Simulation summary

formula & system & theory & remark & ²⁵Mg nuclear quadrupole coupling constant [MHz] & Voronoi spin population of the atom [electrons] \\
\hline
B1 MgO & H–N defect pair (H_i–N_O), charge -1, spin 1/2, about Cs symmetry, nucleus: Mg with 1 H at 1.85 Å, 1 N at 2.03 Å and 5 O at 2.09 to 2.26 Å, 1.85 Å from the atom with the most spin & r2SCAN on HSE06 geometries & this charge is never the stable one & -10.2 & 0.001 \\